Simulation summary

Rb2W4O13 (No. 1); r²SCAN, for one domain at 0 K; absolute c-axis piezoelectric strain coefficient d33: 0.1 pC/N
SrBi3 (No. 139); r²SCAN; magnetization M: 0.00 μB per atom
potassium aluminate (No. 46); r²SCAN+rVV10; magnetization M: 0.00 μB per atom
SrMgBiH (No. 156), temperature: 600, doping: 20; a constant relaxation time in r²SCAN with spin-orbit coupling; S (n-type, 10²⁰ cm⁻³, 600 K, constant τ): -213 uV/K; p-type Seebeck coefficient S (CRTA, p = 10²⁰ cm⁻³, T = 600 K): 191 uV/K